We ran r2SCAN+D4 on CsCl-type ammonium chloride (P4̄3m, no. 215) and found that its mean electronic relative permittivity is 2.740, its long-wavelength refractive index (mean over directions) is 1.655 and its birefringence (extraordinary less ordinary index) is 0.000. In experiments on NH4Cl (sal ammoniac, Pm-3m), the refractive index is 1.64 (at 589 nm). In experiments on NH4Cl (solid, Pm-3m), the electronic permittivity is 2.7.
When LiMgBO₃ (lithium magnesium borate) (P1̄, no. 2) (using the LiCdBO₃ cell parameters) is calculated with r2SCAN+D3(BJ)-ATM, the mean electronic relative permittivity is 2.522 and the long-wavelength refractive index (mean over directions) is 1.588.
When CuMgCsSe₂ (Cmme, no. 67) is calculated with r²SCAN, the mean electronic relative permittivity is 4.425 and the long-wavelength refractive index (mean over directions) is 2.104.
We ran r²SCAN on NaIF₂ (P6₃/mmc, no. 194) (remark: doubtful) and found that its mean electronic relative permittivity is 2.591 and its long-wavelength refractive index (mean over directions) is 1.610.
We ran GGA-PBEsol on VLiSe₃ (Cm, no. 8) (remark: doubtful) and found that its mean electronic relative permittivity is 9.600 and its long-wavelength refractive index (mean over directions) is 3.098.
When BeCd3O4 (I-42m) is calculated with r²SCAN (remark: doubtful), the mean electronic relative permittivity is 5.163 and the long-wavelength refractive index (mean over directions) is 2.272.
When ThCs₂Cl₅I (I4mm, no. 107) is calculated with GGA-PBEsol, the mean electronic relative permittivity is 2.982, the long-wavelength refractive index (mean over directions) is 1.727 and the birefringence (extraordinary less ordinary index) is 0.027.
We ran GAM on YKS₂ (R3̄m, no. 166) and found that its mean electronic relative permittivity is 4.490, its long-wavelength refractive index (mean over directions) is 2.119 and its birefringence (extraordinary less ordinary index) is -0.259.
When BaSrZr2O6 (I-42m) is calculated with r²SCAN, the mean electronic relative permittivity is 4.372, the long-wavelength refractive index (mean over directions) is 2.091 and the birefringence (extraordinary less ordinary index) is 0.021.
We ran r²SCAN on SrNa₂O₂ (P3̄m1, no. 164) and found that its mean electronic relative permittivity is 3.103, its long-wavelength refractive index (mean over directions) is 1.762 and its birefringence (extraordinary less ordinary index) is -0.022.
When GaAlCuS₃Br (Cm, no. 8) ([001], [010] shear strain component = +1.5%) is calculated with r2SCAN+D3(BJ), the mean electronic relative permittivity is 5.379 and the long-wavelength refractive index (mean over directions) is 2.319.
We ran EV93 on RbH₂I (Pmmn, no. 59) (using the CsH₂I cell parameters) and found that its mean electronic relative permittivity is 2.427 and its long-wavelength refractive index (mean over directions) is 1.558.
When Ca₄Te₃O (Pm3̄m, no. 221) is calculated with GGA-PBEsol, the mean electronic relative permittivity is 6.590, the long-wavelength refractive index (mean over directions) is 2.567 and the birefringence (extraordinary less ordinary index) is 0.000.
We ran r2SCAN+D3(BJ)-ATM on ilmenite-type calcium stannate ((0001)-plane biaxial strain: -2%) and found that its mean electronic relative permittivity is 3.533, its long-wavelength refractive index (mean over directions) is 1.880 and its birefringence (extraordinary less ordinary index) is -0.058.
When indium vanadate-III is calculated with GGA-PBEsol, the mean electronic relative permittivity is 4.138 and the long-wavelength refractive index (mean over directions) is 2.034.
We ran GGA-PBEsol on SnSr₂Se₃ (P3̄m1, no. 164) (remark: doubtful) and found that its mean electronic relative permittivity is 7.926 and its long-wavelength refractive index (mean over directions) is 2.815.